First-principles data

Formula; Symmetry; Functional; Result
Rb₂AcNp₂O₇; P2₁, monoclinic; r²SCAN+U; formation energy -3.09 eV per atom
RuPd₄Al₅; P4/mmm, tetragonal; DFT-r2SCAN; "shear modulus 80.0 GPa; Young's modulus 209 GPa; Poisson ratio 0.31; density 7.85 g/cm³; hydrostatic bulk modulus 180 GPa; universal anisotropy index 0.32"
rossite (CaV₂O₆·4H₂O); -; DFT-r2SCAN; "elastic constant (C44) 24.7 GPa; elastic constant (C55) 23.8 GPa; elastic constant (C66) 12.1 GPa; elastic constant (C14) -6.4 GPa; elastic constant (C15) -1.2 GPa; elastic constant (C16) 0.5 GPa"
LaAuGe₃; Cmcm, orthorhombic; DFT-r2SCAN; formation energy -0.47 eV per atom